At the r2SCAN meta-GGA level, the (101) surface of ZrO2 (P42/nmc) (tetragonal structure, 17.8 Å slab, cut between atomic planes 1.17 Å apart, with O outermost on both sides, reconstructed in a cell of 3.60 × 12.70 Å) (remark: may be a surface state) shows a depth of the highest filled level below the vacuum level of 7.26 eV.